Computed values

rutile SnO$_{2}$, defect pair of a substitutional Sb impurity at the Sn site and a substitutional Zn impurity at the Sn site, charge-state-specific ground-state geometry / HSE06 (remark: the supercell may bias an open shell's anisotropy; not checked against measurements) / biaxial strain coefficient of the formation energy, (001) plane, tensile strain positive, charge state q = 0: -7 meV/% / ∂E$_{form}$/∂ε for [100] uniaxial loading with free lateral relaxation, tensile strain positive, charge 0: -1 meV/%